compound & space group & system & lab value & method & remark & result \\
\hline
trigonal CoNi$_{2}$Si$_{6}$ & P$\bar{3}$m1 & - & - & GGA-PBEsol & - & enthalpy of formation -0.53 eV/atom \\
rhombohedral BiSbTe$_{3}$ & R3m & - & - & PBE+D3(BJ) & - & enthalpy of formation -0.18 eV/atom \\
monoclinic CHf$_{3}$N$_{2}$ & P2/m & - & - & GGA-PBEsol & - & mean density of states in a window of roughly ±0.4 eV centred on E$_{F}$ 0.249 states/eV per atom \\
MoReS$_{3}$Se & - & freestanding sheet, isotropic in-plane strain of +0.5% & - & GGA-PBEsol & - & mean density of states in a window of roughly ±0.2 eV centred on E$_{F}$ 0.575 states/eV per atom; strain energy 0.573 meV per atom; mean in-plane 2D stress (positive = tensile) 0.596 N/m \\
Pt2NiPdGe2Si2 & Pm & - & - & AM05 & doubtful: it includes the strain energy of another functional's geometry & enthalpy of formation -0.54 eV/atom \\
trigonal ordered ZnS$_{0.5}$Se$_{0.5}$ & P3m1 & +1% isotropic strain within the (0001) plane & - & Stillinger-Weber (force field) & without LO-TO splitting & top zone-centre optical mode 441 1/cm \\
monoclinic AsGa$_{2}$N & Pm & - & - & GGA-PBEsol & - & lattice parameter a 6.202 Å; cell length b 3.575 Å; lattice parameter c 11.92 Å; volumetric mass density 5.741 g cm⁻³; average nearest-neighbour interatomic distance 2.105 Å; conventional-cell β 90.14 degrees \\
trigonal HfN$_{3}$NbZr & P$\bar{3}$m1 & 33% unlike-species pairs, P$\bar{3}$m1 ordering & - & GGA-PBE & - & mean atomic volume 11.6 Å³/atom \\
tetragonal BiCaFZn & P4/nmm & - & - & GGA-PBEsol & - & calculated minimum direct band gap 0.253 eV \\
orthorhombic In$_{2}$La & Imma & - & - & GGA-PBEsol & - & mean atomic volume 27.3 Å³/atom \\
monoclinic LuO$_{4}$Ta & P2/c & - & - & GGA-PBE & without LO-TO splitting & top zone-centre optical mode 790 1/cm \\
monoclinic ordered Mg$_{0.375}$Zn$_{0.625}$S & Pm & - & - & r²SCAN & - & directional harmonic mean hole mass ⟨1/m$_{h}$*⟩⁻¹ 0.539 mₑ \\
L12 Fe$_{3}$Pt & - & - & saturation moment per atom 2.2 μB (Cu3Au (L1_2) type, ordered, extrapolated to 0 K, magnetization) & r²SCAN & - & net magnetization 2.27 μB per atom \\
monoclinic N$_{2}$P$_{2}$Ti$_{3}$ & P2$_{1}$/m & - & - & GGA-PBEsol & - & volumetric mass density 3.719 g cm⁻³; average nearest-neighbour interatomic distance 2.030 Å; lattice parameter a 7.096 Å; cell length b 4.471 Å; lattice parameter c 7.322 Å; conventional-cell β 116.1 degrees \\
rhombohedral CdGaInO$_{4}$ & R3m & - & - & SevenNet-0 (machine-learned potential) & without LO-TO splitting & top zone-centre optical mode 560 1/cm \\
BiInSe$_{3}$ & - & freestanding sheet, isotropic in-plane strain of +1.5% & - & GGA-PBEsol & - & calculated VBM–CBM gap 0.99 eV \\
rutile O$_{2}$V & P4$_{2}$/mnm & +2.4% equibiaxial strain in (001), other strain components zero & - & GGA-PBEsol & - & mean density of states in a window of roughly ±0.2 eV centred on E$_{F}$ 0.550 states/eV per atom; spin polarization around the Fermi energy 85.33 %; highest spin moment of any atom 1.027 μ_B; mean in-plane stress σ$_{∥}$ (positive = tensile) 11.66 GPa \\
monoclinic Ge$_{3}$Si$_{3}$VW$_{2}$ & Cm & - & - & r²SCAN+SOC & - & mean density of states in a window of roughly ±0.2 eV centred on E$_{F}$ 0.312 states/eV per atom \\
hexagonal MoSeTe & P6$_{3}$mc & - & - & rev-vdW-DF2 & - & lowest optical phonon frequency at Γ (imaginary shown as negative) 26.59 1/cm \\
tetragonal As$_{2}$NiTi$_{5}$ & I4/mcm & - & - & GGA-PBE & - & highest spin moment of any atom 0.000 μ_B \\
orthorhombic Ba$_{4}$O$_{10}$PtTi$_{2}$ & Cmce & under uniaxial strain of +3% in the [010] direction & - & GGA-PBEsol & doubtful & electron band mass 1.51 mₑ \\
trigonal Bi$_{2}$S$_{3}$Sb & P3m1 & - & - & PBE+D3(BJ) & - & calculated VBM–CBM gap 0.00 eV \\
hexagonal Co$_{2}$FeNi & P$\bar{6}$m2 & - & - & WC & doubtful: it includes the strain energy of another functional's geometry & enthalpy of formation 0.04 eV/atom \\
trigonal C$_{3}$Ge$_{3}$Pb$_{2}$Si$_{4}$ & P3m1 & - & - & DFT-LDA & doubtful: it includes the strain energy of another functional's geometry & enthalpy of formation 0.20 eV/atom \\